{"compound": "Ga2ScAlO6", "space_group": "R3", "system": "R3 order with 12% unlike pairs", "method": "r2SCAN", "calculated band gap E_g [eV]": 4.60}
{"compound": "ScBN2", "space_group": "Cm", "system": "+2% biaxial strain in the (001) plane, other dimensions held", "method": "PBE", "calculated band gap E_g [eV]": 1.12}